DFT results

HSE06 on r2SCAN geometries gives F-43m InP containing 6.1×10²⁰ cm⁻³ of Hg_In defects (3.12% of In sites) (periodic array of neutral dopants, at the undoped r2SCAN+rVV10 lattice, no spin-orbit coupling) (remark: this method missed its lab check) a calculated change in the band gap (undoped host with as many holes in jellium) of -0.007 eV, a rise of the absorption edge (undoped host with as many holes in jellium) of 0.332 eV, an optical effective mass (undoped host with as many holes in jellium) of 0.495 m_e and a unscreened plasma energy (undoped host with as many holes in jellium) of 1.31 eV. TASK on r2SCAN geometries gives F-43m InP containing 3.1×10²⁰ cm⁻³ of Ca_In defects (1.56% of In sites) (periodic array of neutral dopants, at the undoped r2SCAN+rVV10 lattice, no spin-orbit coupling) (remark: the same calculation in HSE06 missed its lab check) a calculated change in the band gap (undoped host with as many holes in jellium) of 0.007 eV, a rise of the absorption edge (undoped host with as many holes in jellium) of 0.220 eV, an optical effective mass (undoped host with as many holes in jellium) of 0.488 m_e and a unscreened plasma energy (undoped host with as many holes in jellium) of 0.931 eV. TASK on r2SCAN geometries predicts that F-43m InSb containing 2.3×10²⁰ cm⁻³ of Ge_Sb defects (1.56% of Sb sites) (periodic array of neutral dopants, at the undoped r2SCAN+rVV10 lattice, no spin-orbit coupling) (remark: the same calculation in HSE06 missed its lab check) has a calculated change in the band gap (undoped host with as many holes in jellium) of 0.002 eV, a rise of the absorption edge (undoped host with as many holes in jellium) of 0.272 eV, an optical effective mass (undoped host with as many holes in jellium) of 0.353 m_e and a unscreened plasma energy (undoped host with as many holes in jellium) of 0.938 eV. r2SCAN meta-GGA predicts that orthorhombic Pmc2₁ MgZnO<sub>2</sub> with F at 2.6×10²¹ cm⁻³ on 6.25% of O sites (ordered alloy, periodic array of neutral dopants, site beside 2 Mg and 2 Zn, at the undoped r2SCAN lattice, site symmetry m, no spin-orbit coupling) (remark: the same calculation in HSE06 missed its lab check; another form is close in energy, and other methods may prefer it) has a calculated change in the band gap (undoped host with as many electrons in jellium) of -0.062 eV, a rise of the absorption edge (undoped host with as many electrons in jellium) of 1.539 eV, an optical effective mass (undoped host with as many electrons in jellium) of 0.599 m_e and a unscreened plasma energy (undoped host with as many electrons in jellium) of 2.47 eV.